Computed values

PtSi2 (Pnnm) | r2SCAN meta-GGA | transport spin polarization (negative if minority spins dominate): 0.00 % | smallest principal plasma frequency: 3.32 eV | free-carrier plasma frequency along the direction where it is highest: 4.91 eV | ρλ product: 18.5 10⁻¹⁶ Ω m² | ρ × λ (best axis): 12.7 10⁻¹⁶ Ω m² | product of bulk resistivity and mean free path along the least favourable axis: 24.8 10⁻¹⁶ Ω m²
PbCa2GeTe4 (Pm) | G0W0 with spin-orbit coupling | theoretical band-gap energy: 1.0 eV
In4HgTe3 (P2/c) | anisotropic Eliashberg theory in r2SCAN | superconducting transition temperature from anisotropic Eliashberg theory with the r2SCAN functional: 2.2 K
Ti7Si4N13 (R-3m) | r2SCAN meta-GGA | total density of states (TDOS) at EF: 0.21 per eV per atom
TaNi2Bi3O9 (P2_1/c) | r2SCAN+U | largest local moment: 1.69 Bohr magnetons | magnetisation μ0M: 0.00 T | energetic preference for ferromagnetism over the lowest-lying alternative ordering: -40.1 meV per magnetic atom
Ba3La2Ge2S4 (R-3m) | r2SCAN+rVV10 | K0: 59 GPa
CaHfH4 (I41/amd) | r2SCAN meta-GGA | net magnetization: 0.0 μB/atom
(0 1 1) SrGe7N10 surface (Pc) | r2SCAN meta-GGA (remark: may be polar) | surface energy γ: 1.5 J/m²
ZnLiGe (F-43m) | DFT (PBEsol) | E_form: -0.1 eV atom⁻¹
WBe2C2 (P63/mmc), no spin | HSE06 hybrid DFT | theoretical band-gap energy: 0.4 eV
Ni2FeMo3N (Fd-3m) | r2SCAN meta-GGA | elastic shear modulus: 120 GPa | Young's modulus of elasticity: 311 GPa
cubic germanium telluride (Fm-3m), temperature: 300, bands: hse06, doping: 19 | Boltzmann transport at a constant relaxation time (r2SCAN's bands fitted to HSE06's, with spin-orbit coupling) | Seebeck coefficient at 300 K and a hole concentration of 10¹⁹ cm⁻³ in the constant relaxation time approximation: 177 uV/K | hole conductivity effective mass at 300 K and a carrier concentration of 10¹⁹ cm⁻³: 0.05 m0 | Nv*K* (p-type, 10¹⁹ cm⁻³, 300 K): 19.0 | (S²σ)_max for hole doping (CRTA, τ = 10 fs, T = 300 K): 53.7 μW/(cm K²) | doping-optimized p-type power factor along the most favorable axis at 300 K for a 10 fs scattering time: 53.7 μW/(cm K²) | best-to-worst-axis S²σ ratio at 300 K, at the hole concentration that maximizes the best-axis S²σ: 1.0
GaScBiO4 (R-3m) | r2SCAN meta-GGA | smallest eigenvalue of the plasma frequency tensor: 0.00 eV | plasma frequency anisotropy ωp,mid/ωp,max along the principal axes: 1 | solar-weighted absorptance of a planar surface: 62 % | light transmittance τv of a layer of thickness 10 nm under daylight illumination: 75 % | plasmonic quality factor −ε1/ε2 at 633 nm: 0.00 | power reflection coefficient at 633 nm: 13 %
In3As2Te (P-3m1), spin-orbit: if heavy | the Boltzmann equation for a metal (r2SCAN, scaled by Ziman's formula, with PBEsol's spin-orbit correction) | electrical resistivity due to phonon scattering at 77 K in the Ziman approximation, using r2SCAN with any correction for spin-orbit interaction: 2.68 micro-ohm cm
CuAgB2Se4 (I-4), temperature: 900, carriers: electrons, doping: 19 | r2SCAN meta-GGA | AMSET electron mobility along the second-best axis at 900 K: 34 cm²/(V s) | relative contribution of polar optical phonons to electron scattering in the pure crystal at 900 K: 86 % | electron POP scattering rate at 900 K (undoped crystal): 78.6 per ps | μn from AMSET at 900 K and 10¹⁹ electrons/cm³: 27 cm²/(V s) | AMSET n-type conductivity at 900 K for n = 10¹⁹ cm⁻³: 44 S/cm | (S²σ)_max along the best-performing axis (n-type, T = 900 K, AMSET): 33.0 μW/(cm K²)
SnPtS4 (R-3m), temperature: 300 | Boltzmann equation in r2SCAN+rVV10 | isotropically averaged lattice contribution to the thermal conductivity at 300 K (vdW-corrected r2SCAN): 39.1 W/mK | smallest eigenvalue of the κL tensor at 300 K (r2SCAN-BTE): 1.70 W/mK | lattice thermal conductivity anisotropy ratio κ_max/κ_min at 300 K (BTE, r2SCAN): 34.08 | mean phonon Γ/ω at 300 K (r2SCAN BTE): 0.90 % | fractional contribution of intermode tunnelling to κph at T = 300 K from the phonon Boltzmann equation in r2SCAN: 0.00 %